First-principles data

Crystal & Case & Method & Remark & E$_{seg}$ at the most favorable segregation site, relative to a substitutional site in bulk Rh (negative if bound) [eV] \\
\hline
Cu at the Σ7 (321)[-111] symmetric tilt grain boundary in fcc Rh & one solute atom per 0.81 nm² & r²SCAN & this method missed its lab check & -0.19 \\